DFT results

The (110) surface of Pb3SSeTe (P21/m) (7.7 Å film) was studied in DFT (PBEsol), where its IP equals 4.69 eV.
Within DFT (r2SCAN), a Fe$_{Ni}$ center (site 3 of 4) in Ti$_2$MoNi$_9$ intermetallic (P4/mmm) (on 1 of 36 sublattice sites) is found to have a lattice parameter a of 3.566 angstrom, a c lattice constant of 10.84 angstrom, a mean dopant–neighbour distance over the 12 closest atoms of 2.522 angstrom and a ΔV$_{atom}$/V$_{atom}$ of -0.130 %.
Within r2SCAN+D3(BJ)-ATM, the (11-20) face of calcium hafnium oxide CaHfO$_3$ (R-3) (11.0 Å thin film) is found to have a γ$_{surf}$ of 1.52 J m⁻².
Within DFT (LDA), OsOCl2 (Immm) is found to have a density of electronic states g(E) within roughly 0.4 eV on either side of the Fermi level of 0.206 states/eV per atom.
Within DFT (PBEsol), the cesium manganese chloride CsMnCl$_3$ (R3m) is found to have a lattice parameter a of 7.182 angstrom and a c lattice constant of 26.73 angstrom. Experimentally, it has a = 7.29, c = 27.48 Å (CsMnCl3-I, rhombohedral, single crystal, X-ray diffraction).
Within r2SCAN50, a neutral H$_{i}$ center in Ga$_4$Al$_3$P$_3$As$_4$ (Cm) (supercell of 28 atoms) (remark: doubtful: the run may have ended in a false, metastable or unconverged electronic or spin state) is found to have a computed largest gap near E$_F$ of 1.595 eV, a computed occupied-unoccupied gap of 0.000 eV, a total magnetic moment per cell of 0.500 μB and a maximum site-projected spin moment of 0.056 μB.
Within DFT (PBEsol), the hafnium chromium nitride Hf$_2$CrN$_3$ (P-3m1) is found to have a density of electronic states g(E) within roughly 0.4 eV on either side of the Fermi level of 0.269 states/eV per atom, a degree of spin polarisation around E$_F$ of -32.27 % and a maximum site-projected spin moment of 1.831 μB.
The (11-20) face of tantalum tungsten molybdenum nitride TaW$_2$MoN$_4$ (P-6m2) (5.7 Å thin film) was studied in DFT (r2SCAN), where its mean NN distance equals 2.050 angstrom, its film thickness (nucleus to nucleus) equals 4.238 angstrom and its shortest interatomic contact equals 2.017 angstrom.
Within DFT (r2SCAN), the (110) face of Au$_5$Cu intermetallic (P4/mmm) (6.1 Å thin film) (remark: doubtful) is found to have a density of electronic states g(E) within roughly 0.2 eV on either side of the Fermi level of 0.333 states/eV per atom.
Within DFT (LDA), a S$_{Se}$ center in Y$_6$P$_3$TeSe$_2$ (P-1) (on 1 of 6 sublattice sites) is found to have a density of electronic states g(E) within roughly 0.4 eV on either side of the Fermi level of 0.329 states/eV per atom.
Within r2SCAN+SOC, the (11-20) face of SrCaAu$_2$Zn$_2$ intermetallic (P-3m1) (6.8 Å thin film) is found to have an E$_{vac}$ − E$_F$ of 3.32 eV.
Within DFT (PBEsol), Al$_2$Si$_2$O$_7$ (C2/m) is found to have an aggregate shear-wave velocity V$_S$ of 4.821 km/s and a Debye temperature (elastic) of 751.9 K.
TaPd intermetallic (P4/mmm) was studied in WC, where its computed E$_{gap}$ equals 0.00 eV.
The (101) face of gallium telluride Ga$_2$Te$_5$ (I4/m) (5.1 Å thin film) was studied in rSCAN (remark: doubtful: it includes the strain energy of another functional's geometry), where its γ$_{surf}$ equals 0.13 J m⁻².
Ba$_2$CrO$_3$F (P4/nmm) was studied in DFT (PBEsol), where its maximum site-projected spin moment equals 2.348 μB.
Within PBEsol+D3, a neutral Ag vacancy (site 2 of 2) in SrAg2SnS3Se (P1) (32-atom cell, from the pure elements) (remark: doubtful: it includes the strain energy of another functional's geometry) is found to have a formation energy of 0.41 eV.
A Cu$_{Zn}$ center (site 3 of 4) in mercury zinc telluride Hg$_3$Zn$_5$Te$_8$ (Cm) (on 1 of 10 sublattice sites) was studied in DFT (PBEsol), where its computed largest gap near E$_F$ equals 0.202 eV and its computed occupied-unoccupied gap equals 0.000 eV.
Within hybrid DFT (HSE06), the (100) face of iridium palladium silicide Ir$_2$PdSi$_2$ (P4/mbm) (17.5 Å thin film) is found to have a density of electronic states g(E) within roughly 0.2 eV on either side of the Fermi level of 0.312 states/eV per atom.
The (110) face of tantalum sulfide Ta$_2$S$_3$ (P2$_1$/m) (11.4 Å thin film) was studied in GAM (remark: doubtful: the gap is so narrow that the bands may be crossed or inverted), where its computed E$_{gap}$ equals 0.03 eV.
A Sb$_{Bi}$ center (5-fold site) in AuSnBi$_2$ intermetallic (P4/nmm) (on 1 of 16 sublattice sites) was studied in hybrid DFT (HSE06), where its density of electronic states g(E) within roughly 0.4 eV on either side of the Fermi level equals 0.474 states/eV per atom.
Within TPSS, a neutral As$_{i}$ center in gallium aluminum arsenide GaAl$_5$As$_6$ (P2) (supercell of 24 atoms) is found to have a computed occupied-unoccupied gap of 0.000 eV.
Within SevenNet-0 (machine-learned potential), a neutral vanadium-on-Pd antisite defect (14-fold site) in V$_3$Pd$_4$ intermetallic (P6/mmm) (28-site supercell, μ_Pd at the Pd-rich limit) is found to have a formation energy of 0.67 eV.
Within DFT (r2SCAN), a neutral Ga$_{Sc}$ center (17-fold site) in Sc$_3$Cu$_6$Ga$_5$ intermetallic (C2/m) (supercell of 28 atoms) is found to have a mean radial shift ⟨Δr⟩ of the defect's first neighbours (negative if inward) of 0.000 angstrom and a maximum displacement of a host atom from its unrelaxed position of 0.149 angstrom.
Within HISS, a B$_{N}$ center (next to 6 Nb) in niobium molybdenum nitride Nb$_3$MoN$_4$ (P-6m2) (on 1 of 16 sublattice sites) is found to have a density of electronic states g(E) within roughly 0.4 eV on either side of the Fermi level of 0.229 states/eV per atom.
Within hybrid DFT (HSE06), a Pt$_{Cu}$ center (site 1 of 2) in NiCu$_6$Zn intermetallic (P4/mmm) (on 1 of 24 sublattice sites) is found to have a density of electronic states g(E) within roughly 0.4 eV on either side of the Fermi level of 0.265 states/eV per atom.
A neutral O vacancy in ReOCl4 (I4) (30-atom cell) was studied in DFT (r2SCAN), where its total magnetic moment per cell equals 7 μB and its maximum site-projected spin moment equals 0.938 μB.
The (101) surface of Fe2Pt3Ni (P4/mmm) (10.4 Å film) was studied in DFT (PBEsol), where its density of electronic states g(E) within roughly 0.2 eV on either side of the Fermi level equals 1.076 states/eV per atom, its degree of spin polarisation around E$_F$ equals -49.01 % and its maximum site-projected spin moment equals 3.066 μB.
Hf$_6$Co$_4$Si$_3$Ge$_3$ (Amm2) was studied in hybrid DFT (HSE06), where its computed E$_{gap}$ equals 0.00 eV.
Within hybrid DFT (HSE06), a neutral V$_{O}$ center (site 1 of 4) in ScInGe$_2$O$_7$ (C2) (supercell of 33 atoms) is found to have a computed largest gap near E$_F$ of 3.527 eV and a computed occupied-unoccupied gap of 3.527 eV.
Within hybrid DFT (HSE06), body-centered cubic Au is found to have a density of electronic states g(E) within roughly 0.4 eV on either side of the Fermi level of 0.238 states/eV per atom.
Within DFT (r2SCAN), a neutral Al$_{As}$ center (next to 3 Al and 1 In) in InAl$_3$As$_3$Sb (Amm2) (32-atom cell, μ$_i$ = μ$_i$(pure element)) is found to have a formation energy of 3.38 eV.
Ge substituting for P (site 1 of 2) in B7P2As3Sb2 (R3m) (1 in 6) was studied in hybrid DFT (HSE06), where its computed largest gap near E$_F$ equals 1.063 eV and its computed occupied-unoccupied gap equals 0.000 eV.